[hybrid DFT (HSE06)] ceria (cerium(IV) oxide) (Fm-3m), O vacancy (V_{O}), total spin moment of 0 μB in the +2 charge state and 1 μB in the +1 charge state (remark: such barriers missed their lab check, and real ones can be far lower): classical activation energy for electron capture at charge +2, from the CC diagram = 0.00 eV, Marcus barrier height for electron trapping at the defect with charge +2 = 0.00 eV, classical barrier to hole trapping by the defect in charge state +1, from configuration-coordinate curves = 1.30 eV, Marcus hole-capture barrier, q = +1 = 1.57 eV
[HISS] β-gallia, Ti–H defect pair (Ti_{Ga}–H_{i}), Ga site with 6 O ligands, mean bond length 2.00 Å, net spin moment 0 μB when the charge is +2 and 1 μB when it is +1, metastable geometry at charge +1 (remark: the pair isn't bound at some charges; such barriers missed their lab check, and real ones can be far lower): classical activation energy for electron capture at charge +2, from the CC diagram = 0.13 eV, Marcus barrier height for electron trapping at the defect with charge +2 = 0.14 eV
[DFT (r2SCAN)] bixbyite indium sesquioxide (Ia-3), Ir substitutional on In (Ir_{In}), In site in a shell of 6 O, mean radius 2.18 Å, charge states +2 and +1 with net moments of 2 μB and 1 μB respectively (remark: from an extrapolated curve; such barriers missed their lab check, and real ones can be far lower): classical activation energy for electron capture at charge +2, from the CC diagram = 0.04 eV
[DD-r2SCAN] hexagonal lanthanum(III) oxide, N substitutional on O (N_{O}), total spin moment of 1 μB in the +2 charge state and 0 μB in the +1 charge state (remark: one charge is never the lowest (negative U); such barriers missed their lab check, and real ones can be far lower): classical activation energy for electron capture at charge +2, from the CC diagram = 1.24 eV, Marcus barrier height for electron trapping at the defect with charge +2 = 0.91 eV